Crystal; Symmetry; System; Functional; Remark; Result
a-InZnO (In:Zn = 1:2); -; "Zn atom (bonded to 4 O; 1.89 Å from the defect) at an O vacancy (charge +2; the missing O was bonded to 2 In and 2 Zn; nearest metals Zn at 1.9 Å, In at 1.9 Å, Zn at 2.0 Å, In at 2.5 Å and Zn at 3.0 Å)"; r2SCAN; "not checked against measurements; a learned potential made the glass; without the cell's charged background, about 0.2 eV higher per unit of positive charge; with the core hole its sign may differ"; "initial-state contribution to the Zn 1s binding energy shift from the average over Zn atoms in the defect-free film 0.39 eV; initial-state Zn 1s core-level shift (CLS) from the same atom's binding energy in the pristine structure 0.36 eV"
I elimination from adsorbed SiICH3 to adsorbed SiCH3 on Si-terminated ZrSi2(021) (lattice axes c < a < b); -; -; harmonic transition-state theory on r2SCAN+rVV10//rev-vdW-DF2; the same calculation in rev-vdW-DF2 missed its lab check on barriers; "log10 k_fwd (s⁻¹) at 200 °C 11.0; log10 k_fwd (s⁻¹) at 300 °C 11.3; log10 k_fwd (s⁻¹) at 400 °C 11.5; 300 °C reverse rate constant per site at unit coverages, log10(k/s⁻¹) 2.4"
CH2C(CH2)NH adsorbed on the Al/Cu-terminated (001) surface of η2-CuAl, indexed with b < c < a; -; -; optB88-vdW//rev-vdW-DF2; the same calculation in rev-vdW-DF2 missed its lab check; formation energy relative to CH4(g), NH3(g) and H2(g) 1.39 eV
thermal Pt ALD recipe on Pt(111) with Pt(CH3)2(cycloocta-1,5-diene) dosed first and HCOOH second; -; doses: 10 Pa for 2 s then 100 Pa for 10 s, with 5 s purges, cod: 1,5-cyclooctadiene; a mean-field microkinetic model on RPBE//rev-vdW-DF2 (worse than guessing on published processes); "this model missed its lab check; the precursor already loosens a ligand as it lands; the model has no sink for the precursor's carbon, so any that stays limits growth; no growth of Pt; that may be false, as this functional puts deposition too far uphill"; "net number of Pt atoms deposited per unit area per cycle at 100 °C 0.00 atoms/nm²; net number of Pt atoms deposited per unit area per cycle at 200 °C 0.00 atoms/nm²; net number of Pt atoms deposited per unit area per cycle at 300 °C 0.00 atoms/nm²; net number of Pt atoms deposited per unit area per cycle at 400 °C 0.00 atoms/nm²"
a-GaZnO (Ga:Zn = 5:1); -; Ga atom (bonded to 4 O at 1.84 Å), quenched structure 5, no defects; r2SCAN; "such values missed their lab check; a learned potential made the glass"; "⁷¹Ga NMR quadrupolar coupling parameter C_Q -19.3 MHz; asymmetry parameter of the nuclear quadrupole interaction 0.83"
InGaZnO4; P2/m; W dopant on an In site, Ga and Zn ordered in rows, charge +2, spin 1/2, on the In site with 6 O at a mean 2.19 Å, about Ci symmetry, nucleus: In with 6 O at 2.13 to 2.29 Å, 3.35 Å from the atom with the most spin, mean of 2 alike; DD-PBE0 on HSE06 geometries; sensitive to the k-mesh; "CQ(¹¹⁵In) 165 MHz; spin-up minus spin-down electron count in the atom's Voronoi cell 0.015 electrons"
a shorted capacitor of tetragonal (P4mm) PbZr0.5Ti0.5O3 (001) between Pt(001) electrodes; -; 16 cation planes thick, ending in (Zr,Ti)O2 below and PbO above, ordered alloy, fcc Pt strained to fit the film, abrupt single-domain model, polarized toward the top interface, at the interface that the polarization points away from; r2SCAN+rVV10; not checked against measurements; "film–electrode spacing, measured from the outermost cations to the first electrode plane 2.37 Å; vertical buckling in the electrode's terminating layer at the interface 0.01 Å; net charge of the nearer electrode half by Bader partitioning, normalised to interface area 1.33 e/nm²; average atoms-in-molecules (AIM) charge q(O) of the film's outermost oxygen -1.13 e; Δz_max of the film's O beyond its outermost cations 0.30 Å"
a-GaZnO (Ga:Zn = 1:2); -; "Zn atom (neighbours O at 1.87, 1.96, 2.05 and 2.07 Å; nearest metal Ga at 2.89 Å; 2.5 Å from the defect) at interstitial H (charge +1; as a hydroxyl; nearest metals Zn at 2.5 Å, Zn at 2.5 Å, Zn at 2.5 Å, Zn at 2.8 Å and Zn at 2.8 Å)"; HSE06 ΔSCF on r2SCAN geometries; "not checked against measurements; a learned potential made the glass; without the cell's charged background, about 0.2 eV higher per unit of positive charge"; Zn 2p core-level shift (CLS) from the mean Zn binding energy in the pristine film 0.57 eV
initially bare Ru(0001), then modified (added N: 1.3 per nm²); -; recoil ejection of N from the surface, kick along the outward normal to the N atom, which has 3 N-Ru bonds to the surface and is outermost, 0.76 nm² cell at 0 K; r2SCAN; -; "mean d_N-Ru to the surface prior to the kick 1.92 Å; net Bader charge of the kicked nitrogen atom prior to recoil -0.84 e; mean Bader charge on the bonded Ru neighbors before the kick 0.22 e"
a-InGaO (In:Ga = 2:1); -; "H atom (of a hydroxyl; nearest O at 1.003 and 1.64 Å; its O has Ga at 1.89 Å (which has 4 O), In at 2.33 Å (6 O), In at 2.35 Å (6 O)) at interstitial H (charge +1; as a hydroxyl; nearest metals Ga at 2.3 Å, In at 2.4 Å, Ga at 2.6 Å, In at 3.0 Å and In at 3.4 Å)"; r2SCAN; "such values missed their lab check, which had only other elements; a learned potential made the glass"; "nuclear quadrupole coupling constant C_Q of ²H 0.190 MHz; asymmetry parameter of the nuclear quadrupole interaction 0.16"
Ga2O3 (amorphous); -; "O atom (bonded to 3 Ga; 3.19 Å from the defect) at interstitial H (charge -1; as a hydroxyl; nearest metals Ga at 2.4 Å, Ga at 2.4 Å, Ga at 2.9 Å, Ga at 3.3 Å and Ga at 3.4 Å)"; LAK on r2SCAN geometries; "such values missed their lab check; a learned potential made the glass; metals trap two of the electrons; includes a lasting rearrangement of the glass"; ¹⁷O NMR quadrupolar coupling parameter C_Q 4.02 MHz
In2O3(111) (bixbyite, clean surface); -; "surface In atom (bonded to 4 O, and to 2 F of the adsorbate; 1.0 Å below the adsorbate-free surface's top heavy atom) beside reacted WF6 (split into F5W (on In and O) and F (on In)), 0.56 nm⁻² coverage"; HSE06 ΔSCF on r2SCAN+rVV10 geometries; "its lab check passed, but had no case like this; its calibration, in a metal, may not carry over; other products may be lower"; EB(In 3d5/2) (adsorbate-free surface E_vac = 0, calibrated to one experimental line) 449.83 eV
diamond-cubic Ge; Fd-3m; Ga on Ge's site next to a vacancy of Ge, at the measured lattice, charge 0, spin 1/2, about Cs symmetry, nucleus: Ge with 4 Ge at 2.45 to 2.46 Å, 4.15 Å from the atom with the most spin, mean of 2 alike; HSE06; sensitive to the k-mesh; "spin-up minus spin-down electron count in the atom's Voronoi cell 0.035 electrons; s contribution to the site's PAW-sphere spin magnetisation 0.004 electrons; local p-channel spin population (PAW-sphere projection) 0.017 electrons; d-orbital spin population in the atom's PAW sphere 0.001 electrons"
rutile TiO2; P42/mnm; Ni dopant on a Ti site, charge +1, spin 1/2, about C1 symmetry, nucleus: O with 1 Ni at 1.88 Å and 2 Ti at 1.90 to 2.07 Å, 2.62 Å from the atom with the most spin; r2SCAN on HSE06 geometries; "this charge is never the stable one; the ground state is unsure; in a test radical the isotropic part was over 25% off the all-electron value"; "¹⁷O Fermi contact term -4.07 MHz; ¹⁷O dipolar hyperfine coupling T (A∥ = a_iso + 2T) -4.35 MHz"
aqueous cleavage of the Si-N bond of Si(SiH3)(NH2)2-NHSiH3 (a cluster model of silicon-rich nitride) by HF with H3O⁺; -; reactants plus 3 explicit H2O, preformed etchant complex conc. 1 M, associative mechanism; ωB97M-V/C-PCM//B3LYP-D4; this method missed its lab check; "Gibbs free energy of the first transition state (Si-O bond formation) relative to the separated reactants at 25 °C -24.2 kJ mol⁻¹; relative free energy ΔG of the adduct IM1 at 25 °C (separated reactants taken as zero) -37.6 kJ mol⁻¹; Gibbs free energy of the third transition state (Si–F bond formation with 2 H transfers) relative to the separated reactants at 25 °C -41.9 kJ mol⁻¹"
GaN(10-10), with one F on each top Ga and one H on each top N; -; "C atom (in C3H9Si; bonded to 3 H and Si; one of 3 alike) of reacted SiMe3Cl (split into C3H9FSi (with F from the slab, with no bond to the surface) and Cl (on Ga)), 1.01 nm⁻² coverage"; HSE06 ΔSCF on r2SCAN+rVV10 geometries; "its lab check passed, but had no case like this; other products may be lower"; EB(C 1s) (adsorbate-free surface E_vac = 0, calibrated to one experimental line) 289.95 eV